Computed values

A surface Zn atom (bonded to 3 O, and to O of the adsorbate; 1.3 Å below the adsorbate-free surface's top heavy atom; one of 2 alike) beside intact adsorbed CO2 on hydroxylated w-ZnO(0001) with a bridging OH coverage of 5.6 nm⁻² (surface concentration Γ = 0.92 nm⁻²) was studied in HSE06 ΔSCF on r²SCAN+rVV10 geometries (remark: the slab has an unscreened polarization field; the slab's own field lowers the top's lines by roughly 0.2 eV against the substrate's; its calibration, in a metal, may not carry over; a bond of the surface opens), where its BE(Zn 2p3/2) relative to E_vac of the surface prior to adsorption (single-line experimental calibration) equals 1024.23 eV.
Within PBEsol ΔSCF on r²SCAN+rVV10 geometries, a surface Zn atom (bonded to 2 S, and to 2 Cl of the adsorbate; 0.3 Å below the adsorbate-free surface's top heavy atom) beside reacted SiCl4 (split into Cl3Si (on S and Zn) and Cl (on Zn)) on bare zinc-blende ZnS(110) (surface concentration Γ = 0.82 nm⁻²) (remark: its lab check passed, but had no case like this; its calibration, in a metal, may not carry over; other products may be lower) is found to have a BE(Zn 2p3/2) relative to E_vac of the surface prior to adsorption (single-line experimental calibration) of 1027.64 eV.